Compound, Space group, System, Theory, Remark, Result, lab value
TlTaSe₃(001) slab, Pnma, thickness t = 22.1 Å, DFT (PBEsol), -, electron affinity 4.88 eV, -
Y₂PdAg, Fm3̄m, -, AM05, -, density of states within about 0.4 eV of the Fermi level 0.737 states/eV per atom, -
AuAg₄, -, "film with its surfaces parallel to the (001) planes, thickness ≈ 10 Å, indexed as {100} in the underlying cubic cell", mBEEF, doubtful, work function 4.17 eV, -
MgAgSn(110) slab, I4/mmm, thickness t = 6.8 Å, r²SCAN+SOC, doubtful: it includes the strain energy of another functional's geometry, surface energy 0.72 J/m², -
ZnTiO3, P-1, -, DFT (PBEsol), -, formation energy -2.35 eV per atom, ZnTiO3 (R-3): formation enthalpy = -309.1 kcal/mol (298 K)
Ba2Mn2As2O, C2/m, "neutral As vacancy, 28-atom cell", hybrid DFT (HSE06), -, theoretical widest gap near the Fermi level 0.617 eV; theoretical gap between filled and empty levels 0.000 eV, -
La₁₄YAl, P4/mmm, "neutral Al antisite on the La site (AlLa) (site 1 of 5), relative to the pure elements, supercell of 32 atoms", hybrid DFT (HSE06), doubtful: it includes the strain energy of another functional's geometry, formation energy -0.65 eV, -
VAu₈(110) slab, I4/mmm, thickness t = 18.5 Å, DFT (r2SCAN), not the ground state, largest spin moment on one atom 2.631 μB, -
Ca₁₀Bi₄O₃, I4/mmm, "Cl-on-O substitution (ClO) (6-fold site), 1/6 substitution", N12, -, density of states within about 0.4 eV of the Fermi level 0.497 states/eV per atom, -
RuZn₃, I4/mmm, -, PBEsol+DMFT, -, largest lasting moment of a d shell in the paramagnet 0.199 μB; largest instantaneous moment of a d shell 1.327 μB; mass enhancement of the quasiparticles 1.253, -
FeZn, P4/mmm, -, DFT (r2SCAN), -, net magnetic moment 1.26 μB per atom, -
SrSn₂Se₃, Pmc2₁, -, PET-OMAD-S (machine-learned potential), -, shear modulus (Hill average) 20.12 GPa; Young's modulus (Hill average) 51.42 GPa; Poisson's ratio (Hill average) 0.278; longitudinal speed of sound in a polycrystal 3.385 km/s; transverse speed of sound in a polycrystal 1.877 km/s; elastic Debye temperature 206.9 K, -
NaCl-type scandium monosulfide, -, "Re-on-Sc substitution (ReSc), 1/16 substitution", DFT (PBEsol), -, density of states within about 0.4 eV of the Fermi level 0.495 states/eV per atom, -
Ag₂HfCl₆, P3̄1m, "2D sheet, layer count 2", rVV10, -, theoretical smallest direct gap 2.566 eV, -
ZnGa2SSe3, P1, "neutral Ga interstitial, 35-atom cell", hybrid DFT (HSE06), -, theoretical widest gap near the Fermi level 2.088 eV; theoretical gap between filled and empty levels 0.000 eV, -
NbRh₂Al(110) slab, P4/mmm, thickness t = 4.1 Å, DFT (PBEsol), -, work function 4.54 eV, -